Computed values

IGZO, O PKA, layered, Ga/Zn ordered, cell edges b < a < c, bound to 1 Ga and 3 In, 182 atoms in the cell, 0 K, PKA direction some 3° off [001] (56° from the nearest bond direction), aimed 1.7 Å wide of the O atom 4.5 Å ahead, one 15.7 eV recoil trajectory by r2SCAN molecular dynamics (remark: may be off, as a trajectory didn't conserve energy well) → recoil atom kinetic energy after 311.51 fs 0.01 eV, recoil atom kinetic energy after 469 fs 0.02 eV
gallium antimonide (F-43m), Sb PKA, PKA coordinated by 4 Ga, 144-atom supercell, 0 K, recoil direction [1 0.08 0.09], 55° from the direction to a bonded neighbor, impact parameter 1.6 Å with the Ga atom 4.8 Å ahead, single trajectory, PKA energy 13.1 eV by r2SCAN molecular dynamics → recoil atom kinetic energy after 76.78 fs 4.06 eV, recoil atom kinetic energy after 116.12 fs 0.98 eV, recoil atom kinetic energy after 176.12 fs 0.02 eV, recoil atom kinetic energy after 258.62 fs 0.46 eV, recoil atom kinetic energy after 386.12 fs 0.04 eV, recoil atom kinetic energy after 573.62 fs 0.19 eV